First-principles data

| Compound | Case | Theory | Remark | Result |
|---|---|---|---|---|
| bare, unpassivated (0001) surface of the α polymorph of Al₂O₃ | Si atom (in C6H16NSi; bonded to 2 H and N, and to 2 O of the surface) of the adsorbed product of the step SiH3* → SiH2* + H* (earlier: SiH3(NiPr2) dissociates at its bond to NiPr2), adsorbed at an areal density of 0.73/nm² | r2SCAN ΔSCF on r2SCAN+rVV10 geometries | not checked against measurements; the product may have lower forms | Si 2p3/2 BE shift from the gas-phase SiH₃(NiPr₂) value for Si with bonds to 3 H and N -0.21 eV; initial-state part of the Si 2p3/2 binding-energy shift relative to Si bonded to 3 H and N in gas-phase SiH₃(NiPr₂) 1.06 eV; ΔBE_final(Si 2p3/2) vs. gas-phase SiH₃(NiPr₂), Si with 3 H and N neighbours -1.27 eV |
| clean anatase TiO₂(101) | Si atom (bonded to N and 3 C) of intact adsorbed SiMe3(NMe2), adsorbed at an areal density of 0.86/nm² | HSE06 ΔSCF on r2SCAN+rVV10 geometries | not checked against measurements | Si 2p3/2 core-level shift relative to Si bonded to N and 3 C in gas-phase SiMe3(NMe2) 0.32 eV |